Calculated properties

1. 4H-SiC [P63mc], interstitial C, net spin 1 μB at charge +1 and 2 μB at charge 0: DD-r²SCAN (remark: the spin is unsure; from an extrapolated curve; such barriers missed their lab check, and real ones can be far lower) classical thermal barrier for electron capture from the 1D configuration-coordinate model, starting charge state +1 1.20 eV, classical hole-capture energy barrier from the crossing of the configuration-coordinate curves, initial charge 0 0.93 eV
2. baddeleyite-type HfO$_{2}$, hafnium self-interstitial, spin state with total moment 0 μB for defect charge +4 and 1 μB for defect charge +3: hybrid DFT (HSE06) (remark: an unsure charge correction; the host also self-traps holes; such barriers missed their lab check, and real ones can be far lower) classical hole-capture energy barrier from the crossing of the configuration-coordinate curves, initial charge +3 1.94 eV, Marcus barrier for hole capture in charge state +3 1.75 eV
3. beta-Si$_{3}$N$_{4}$ [P6$_{3}$/m], nitrogen self-interstitial, total magnetic moment 0 μB for q = -1 and 1 μB for q = -2, metastable configuration at q = -1: DD-r²SCAN (remark: one charge is never the lowest (negative U); from an extrapolated curve; such barriers missed their lab check, and real ones can be far lower) classical thermal barrier for electron capture from the 1D configuration-coordinate model, starting charge state -1 0.24 eV, Marcus barrier height for electron trapping at the defect with charge -1 0.10 eV, Marcus barrier for hole capture in charge state -2 0.13 eV